Simulation summary

According to HSE06 on r2SCAN geometries, an O atom (bonded to 3 Ga; 2.95 Å from the defect) at an O vacancy holding one H (charge +1; as H on metal; the missing O was bonded to 3 Ga; nearest metals Ga at 1.8 Å, Ga at 1.8 Å, Ga at 3.3 Å, Ga at 3.4 Å and Ga at 3.4 Å) in amorphous mixed oxide of indium, gallium and zinc in the atomic proportions 1:3:2 (remark: such values missed their lab check; a learned potential made the glass) has a C_Q (e²qQ/h) of ¹⁷O of 5.61 MHz.

At the rev-vdW-DF2//r2SCAN+rVV10 level, the reaction N-H* + SiCl4 → N-SiCl3* + HCl (first ligand exchange) on AlN(10-10), with one NH2 on each top Al and one H on each top N (0.93 nm² cell) (remark: not checked against measurements) shows an adsorption energy prior to reaction, negative for binding of -0.85 eV, a net reaction energy including product desorption, from separated reactants to separated products of -0.15 eV, an energy of reaction from isolated reactants to adsorbed products, before any product desorbs of -0.57 eV and a desorption energy of the gaseous product of 0.42 eV.

At the r2SCAN level, an O atom (bonded to 3 Ga; to 2 Ga without the defect; 2.38 Å from the defect) at interstitial H (charge -1; as H on metal; nearest metals Ga at 1.5 Å, Ga at 2.2 Å, Ga at 2.7 Å, Ga at 2.8 Å and Ga at 2.9 Å) in non-crystalline Ga2O3 (remark: not checked against measurements; a learned potential made the glass; usually not the lowest form at this charge; without the cell's charged background, about 0.2 eV higher per unit of positive charge; with the core hole its sign may differ) shows a ΔE_B(O 1s, initial state) with respect to the pristine-film O average of -0.70 eV and an initial-state O 1s core-level binding energy shift relative to the same atom in the defect-free structure of -0.30 eV.

According to PBEsol ΔSCF on r2SCAN+rVV10 geometries, a Cl atom (in Cl5W; bonded to W, and to Hf of the surface) of reacted WCl6 (split into Cl5W (on Hf and O) and Cl (on Hf)) on hydroxylated monoclinic HfO2(-111) surface (2.3 terminal OH/nm², 2.3 bridging OH/nm²) (coverage 0.76 per nm²) (remark: its lab check passed, but had no case like this; other products may be lower) has a BE(Cl 2p3/2) relative to E_vac of the surface prior to adsorption (single-line experimental calibration) of 204.04 eV.

According to rev-vdW-DF2, the band of the C-H stretch of CH2 bonded to C and three Ru (the higher in wavenumber of 2 such; one mode per cell) at the reacting site before the step Et* + H* → C2H6 (earlier: C2H6 dissociates at a bond to H) on Ru(0001) (clean) (1.0 nm² cell) (remark: not checked against measurements) has an infrared intensity per cell for polarization perpendicular to the surface of 1.9 km/mol.

At the rev-vdW-DF2 level, substitutional Sc at a top-layer Ru site of Al/Ru-terminated RuAl(110) (remark: this method missed its lab check on pure metals) shows a Sc_Ru defect formation energy with chemical potentials from solid Sc and solid Ru of -1.17 eV and an energy of segregation from the corresponding site 4.2 Å deep to this site (negative if favorable) of -1.44 eV.

According to HSE06, a nearest-neighbor C_O–F_O pair in monoclinic zirconium dioxide in P2_1/c (charge 0, spin 1/2, on the O site with 4 Zr at a mean 2.21 Å and the O site with 3 Zr at a mean 2.09 Å, about C1 symmetry, nucleus: Zr with 6 O at 2.07 to 2.33 Å and 1 C at 2.20 Å, 2.2 Å from the atom with the most spin) (remark: this charge is never the stable one; the sign means little, as η is near 1) has a C_Q(⁹¹Zr) of -31.7 MHz and a η_EFG of 0.92.

At the B3LYP-D4/C-PCM level, the second transition state (TS2) for breaking the Si-N bond of the Si3N4 model cluster SiF3-N(SiH3)2 with HF in water (6 further explicit waters, etchant at 1 mol/L, associative path; at this point: Si-O forms) shows an interatomic distance r(Si-N) for the bond to the departing group of 1.766 Å, a modulus of the imaginary frequency ω_i of 65 cm-1, a length of the forming Si–O bond of 2.673 Å and a ∠(forming bond, bond to LG) of 82 deg.

According to r2SCAN+rVV10//rev-vdW-DF2, the reaction Al(CH3)3* → Al(CH3)2* + CH3* on Al-terminated γ-TiAl(110) precovered with 17.5 F per nm² (1.37 nm² cell) (remark: the same calculation in rev-vdW-DF2 missed its lab check on clean surfaces' barriers; the layer has a lower arrangement that the search missed; the barrier may be too high, as the path starts above the reactants' lowest state; the surface itself rearranges; the search may have missed a lower arrangement of the layer; may include a further rebuilding of the surface; any barrier to entering the layer is left out; the slab's lower magnetic state isn't used) has a transition-state energy relative to the gas-phase reactant of -0.30 eV.

According to PBEsol on HSE06 geometries, the Ag_Si defect in 4H-silicon carbide (4H polytype, charge 0, spin 3/2, on the hexagonal site of Si, about C3v symmetry, nucleus: C with 4 Si at 1.87 to 1.89 Å, 4.78 Å from the atom with the most spin, mean of 6 alike) has an isotropic ¹³C hyperfine coupling constant of 3.78 MHz, an anisotropic ¹³C HFC A_aniso (A∥ = A_iso + 2A_aniso) of 1.75 MHz and a N↑ − N↓ in the atom's Voronoi cell of 0.048 electrons.

According to rev-vdW-DF2//r2SCAN+rVV10, the ligand transfer F* + TiCl4 → Cl* + TiFCl3, which hands Cl to a top Zr atom (originally bonded to 6 F; already with 2 Cl in place of as many F) on β-ZrF4 (100) surface (1.54 nm² cell) (remark: r2SCAN+rVV10 missed its lab check on barriers; a higher saddle may lie on the way; other bonds change too; the barrier may be largely the molecule's release from another site; the saddle may be that of another motion) has an intrinsic activation energy (relative to the adsorbed reactant) of 0.39 eV, a TS energy relative to separated reactants of -0.10 eV, an E_TS − E_intermediate for the reverse step of 0.55 eV and an overall energy barrier, desorption included (largest energy rise from any state to any later state) of 0.86 eV.

According to r2SCAN+rVV10, the etch step *Ta + *OH + HF(g) → *Ta-F + H2O(g) (HF turning OH into H2O) on amorphous Ta2O5 with a surface OH density of 4.7 nm⁻² (at a site with one Ta that starts bonded to O at 1.90, O at 1.90, O at 1.90, O at 2.04, O at 2.09 and O at 2.10 Å, 1.27 nm² cell) (remark: one patch of a glass that a learned potential made; the saddle covers only a later part of the step; the surface is metastable, as it has a lower form) has a theoretical thin-slab energy gap at the reaction saddle point, taking surface states into account of 3.71 eV.

According to rev-vdW-DF2, substitutional S on one Si site 5.6 Å below the Si-terminated ZrSi2(021) surface (axes c < a < b) (remark: this method missed its lab check on pure metals) has a S-for-Si substitutional energy with μ(S) = E(H2S, gas) − E(H2, gas) and μ(Si) = E(solid Si) per atom of -0.05 eV.

At the r2SCAN+rVV10 with HSE06 band edges level, the S_Se defect in orthorhombic antimony triselenide (on the 4c site with 3 Sb neighbours at a mean 2.76 Å) (remark: a charge may not be stable) shows a (0/2+) CTL above the VBM of 0.03 eV and a (0/2+) CTL below the CBM of 1.39 eV.

At the r2SCAN+rVV10 level, the Sr_Ge defect in Ge4Se3S in P-1 (an ordered alloy, on the 2i site with 1 S + 2 Se neighbours at a mean 2.53 Å) shows a nearest-neighbour Sr–S distance, charge state 0 of 2.98 Å and a strontium displacement from the lattice site in the 0 charge state of 0.57 Å.

At the harmonic transition-state theory on rev-vdW-DF2 level, the surface reaction Ir(CH2CCH2)(CO)3(ads) → Ir(CO)3(ads) + CH2CCH2(ads) on CH3C-covered Ir(111) (6.2 CH3C per nm²) (1.61 nm² cell) (remark: this method missed its lab check on clean surfaces' barriers) shows a base-10 logarithm of the per-site reverse rate constant in s⁻¹ at 300 °C and unit coverages of 4.4.

At the B2GP-PLYP-D3(BJ)//ωB97X-D3(BJ) level, the gas-phase ion-pair formation e⁻ + MnCp(CO)2(CNMe) → MnCp(CO)2⁺ + CNMe⁻ (as loosely held pieces) + e⁻ (CNMe: methyl isocyanide) (remark: not checked against measurements; the double hybrid and the other functionals disagree; a ground state's spin is unsure) shows a thermodynamic threshold energy at 0 K of 10.37 eV.

At the HSE06 on r2SCAN geometries level, InSb (F-43m) with Si replacing 6.25% of the Sb atoms (9.0×10²⁰ cm⁻³) (periodic array of neutral dopants, at the undoped r2SCAN+rVV10 lattice, no spin-orbit coupling) (remark: not checked against measurements) shows a number of free holes per dopant atom of 1 and a theoretical E_g (undoped host) of 0.315 eV.

According to LAK on r2SCAN geometries, an O atom (bonded to 1 Ga and 3 Zn; 2.75 Å from the defect) at interstitial H (charge -1; as H on metal; nearest metals Zn at 1.7 Å, Zn at 1.7 Å, Ga at 2.6 Å, Ga at 3.0 Å and Zn at 3.4 Å) in a-GaZnO (Ga:Zn = 1:1) (remark: such values missed their lab check; a learned potential made the glass; the structure isn't a minimum in HSE06; usually not the lowest form at this charge) has a C_Q (e²qQ/h) of ¹⁷O of -1.49 MHz.

At the rev-vdW-DF2 level, solid B3N9Cl6 (SMILES N#[N+]N1[B-](Cl)(Cl)N([N+]#N)[B-](Cl)(Cl)N([N+]#N)[B-]1(Cl)Cl) (molecular crystal, space group P21/c, 4 formula units per primitive cell) shows an average length of the B–Cl bonds of 1.823 Å, an average length of the B–N bonds of 1.593 Å, a min. intermol. Cl-N dist. of 3.30 Å, a shortest intermolecular N···N distance of 3.17 Å and a shortest intermolecular Cl···Cl distance of 3.51 Å.

At the r2SCAN level, interstitial W in a-Si:H with 10 at.% H (Fermi level at mid-gap) (remark: not checked against measurements; a learned potential made the glass; no lower charge was tried) shows a lowest-energy charge state of 0.00 e.

At the HSE06 on r2SCAN geometries level, an O atom (bonded to 2 In and 1 Ga; 2.71 Å from the defect) at an O vacancy (charge +2; the missing O was bonded to 4 In; nearest metals In at 2.4 Å, In at 2.4 Å, In at 2.6 Å, In at 2.7 Å and Ga at 3.3 Å) in amorphous mixed oxide of indium, gallium and zinc in the atomic proportions 3:2:1 (remark: such values missed their lab check; a learned potential made the glass; includes a lasting rearrangement of the glass) shows a C_Q (e²qQ/h) of ¹⁷O of 5.87 MHz.

At the LC-ωPBE-D3(BJ)/SMD//B3LYP-D4 level, Si–Si bond cleavage in the SiGe cluster model SiF3-Si(SiH3)(GeH3)2 by HF2⁻ in aqueous solution (3 further explicit waters, etchant at 1 mol/L, associative path) (remark: this method missed its lab check) shows a relative Gibbs energy of the pre-reactive complex (25 °C, separated reactants as zero) of 26.7 kJ mol⁻¹, an activation free energy from the separated reactants to the first transition state (Si–F bond formation) at 25 °C of 28.0 kJ mol⁻¹, a ΔG of the first intermediate (adduct) vs. separated reactants at 25 °C of -9.7 kJ mol⁻¹, a Gibbs free energy ΔG at 25 °C of the second transition state, in which the Si–F bond forms and hydrogen is transferred, referenced to infinitely separated reactants of 15.9 kJ mol⁻¹, a Gibbs free energy of the second intermediate (adduct) relative to the separated reactants at 25 °C of 0.1 kJ mol⁻¹ and a G(Int3) − G(separated reactants) at 25 °C (Int3: bond cleaved, new group on the centre) of 20.1 kJ mol⁻¹.

At the rev-vdW-DF2 level, the band of the bend of CH bonded to two C and O (mixed with the umbrella of CH3 bonded to C; 2 modes per cell) at the reacting site after the step O-AlMe(OiPr)* + H2O → O-Al(OH)(OiPr)* + CH4 (earlier: AlMe2(OiPr) monomer binds at O-H and loses Me as CH4) on amorphous InGaZnO4 with 6.9 OH per nm² (1.2 nm² cell) (remark: such values missed their lab check in r2SCAN+rVV10; one small patch, and a learned potential made the glass; the product may have lower forms) shows an intensity-weighted harmonic frequency ΣI_iω_i/ΣI_i of 1336 cm-1.

According to LC-ωPBE-D3(BJ)/SMD//B3LYP-D4, the reaction in which H2PO4⁻ cleaves the B–O bond of the borosilicate glass model fragment B(OH)F-OSi(OH)3 in an aqueous medium (3 further explicit waters, etchant at 1 mol/L, associative path) (remark: this method missed its lab check) has a relative Gibbs energy of the pre-reactive complex (25 °C, separated reactants as zero) of 2.9 kJ mol⁻¹, a Gibbs free energy change for forming the intermediate adduct from the separated reactants at 25 °C of -26.8 kJ mol⁻¹, a G_rel of transition state 2 (H transfer and B–O bond rupture, 25 °C, zero at the isolated reactants) of 19.9 kJ mol⁻¹ and a Gibbs free energy of the product complex relative to the separated reactants at 25 °C of -14.5 kJ mol⁻¹.

At the HSE06 level, a Hf atom (bonded to 6 O at 1.94 to 2.33 Å; 3.2 Å from the defect's centre; 3.4 Å into the amorphous HfO2 from the SiO2/HfO2 interface nearest the channel's lower face) at an O vacancy (charge +1; spin moment 1 μB; 4.8 Å into the amorphous HfO2 from the SiO2/HfO2 interface nearest the channel's upper face) in a stack of HfO2/SiO2/Si(110) (remark: one small model of the interface) shows a Hf IAO charge (ground state) of 1.56 e.

At the rev-vdW-DF2 level, an ordered monolayer of the phosphonic acid C18H39O3P (R-PO(OH)2 → RPO3H* + ½ H2, R = octadecyl) on bare Ni(111) (4.81 molecules per nm², 1 per cell) (remark: this kind of calculation missed its lab check) shows a SAM thickness (uncoated surface's top atom to molecules' top atom, H atoms excluded) of 22.8 Å.

At the r2SCAN+rVV10 on rescaled r2SCAN geometries level, the Cl_i defect in Ti2CN in I4_1/amd (most stable site, Cl taken from HCl with release of H2) (remark: not checked against measurements; the lowest interstitial has a host atom off its site, which may take a high barrier to reach; in the undisturbed crystal it would dissolve less, bind to vacancies much more strongly and perhaps move faster; the small cell strains the interstitial, raising its energy) shows an energy of solution ΔE_sol (ZPE not included) of 7.50 eV and a solution energy including r2SCAN zero-point energy of 7.52 eV.

At the r2SCAN level, HfO2 (polar orthorhombic Pca2₁) doped with Y on 6.25% of the cation sublattice and charge-balanced by vacancies on 1.56% of O sites ((111) film at +1% biaxial strain, one quasi-random Hf30Y2O63 cell, uniform polarization reversal with the polar and spacer layers swapping roles) (remark: the same calculation in r2SCAN+rVV10 missed its lab check; another path to the same state is lower; real films switch at far lower fields) shows a theoretical intrinsic coercivity from the steepest slope of the polarization-reversal path, forward of 13.9 MV/cm and an intrinsic coercive field from max. dE/dP along the path, backward switching of 12.2 MV/cm.

At the optB86b-vdW on r2SCAN geometries level, vacancy-mediated migration of vanadium in ScAl in Pm-3m (on Al's site, paired with a vacancy of Al) (remark: the same calculation in r2SCAN missed its lab check; the whole cell distorts, so it may depend on the cell's size; an upper bound) shows an extrinsic diffusion activation energy (fixed vacancy concentration) of 2.70 eV.

According to HSE06 on r2SCAN geometries, an O atom (bonded to 3 Ga; 2.77 Å from the defect) at interstitial H (charge -1; as H on metal; nearest metals Ga at 1.6 Å, In at 2.5 Å, Ga at 2.7 Å, Ga at 2.8 Å and In at 3.5 Å) in amorphous In-Ga oxide (In:Ga = 1:2) (remark: such values missed their lab check; a learned potential made the glass; usually not the lowest form at this charge; includes a lasting rearrangement of the glass) has a C_Q (e²qQ/h) of ¹⁷O of 5.32 MHz.

According to rev-vdW-DF2 with spin-orbit coupling, a bilayer of α-In2Se3-type Al2Te3 (fourfold side down) in AbBcA CbBaC stacking (sites lettered from the bottom, anions in capitals) (remark: not checked against measurements; rough, as the gap is nearly or fully closed) has a zone-center VBM energy with the top-side vacuum level set to zero of -5.638 eV, a VBM weight on layer 1 from the bottom of 0.00 %, a VBM weight on layer 2 from the bottom of 100 %, a conduction band minimum (CBM) relative to the top-side vacuum level, at 0.91 of the way from Γ to M of -5.636 eV, a layer 1 character of the conduction-band minimum (bottom layer = 1) of 97 % and a layer 2 character of the conduction-band minimum (bottom layer = 1) of 3 %.